Simulation summary

[ωB97M-V/SMD//B3LYP-D4] reaction of aqueous HF2⁻ with SiH(NH2)2-H (H-rich nitride or polysilazane cluster) that breaks the Si-H bond, extra explicit waters: 3, etchant: 1 M, mechanism: associative (remark: this method missed its lab check; probably overstates the barrier, as another protonated group would leave first): ΔG‡ at 25 °C (maximum rise in G from the reactants or any prior minimum) = 88.3 kJ/mol, log₁₀(k_TST/s⁻¹) per bond (25 °C, [etchant] = 1 M) = -2.7, log k_2 (Eyring, per bond, k_2 in M⁻¹ s⁻¹, 25 °C, infinite dilution) = 5.3